WC gives SnPb3Ge4Si4 in P1 (remark: doubtful: it includes the strain energy of another functional's geometry) an energy of mixing from SnGeSi and PbGeSi in the C2/m structure of 3.876 meV/atom.